First-principles data

Task: estimate the r²SCAN+rVV10 result for rutile-structured TiO2 with 1 nitrogen substituted for oxygen and 1 interstitially incorporated hydrogen per 8 formula units (lowest-energy config. found, stress = 0, SG Cm, ideal rutile axes, a ≤ b) (remark: not checked against measurements).
Answer: cell length a 4.553 angstrom, b 4.656 angstrom, unit cell parameter c 2.959 angstrom, volume per f.u. 31.37 Å3 and largest departure of a unit-cell angle from 90° 0.3 degrees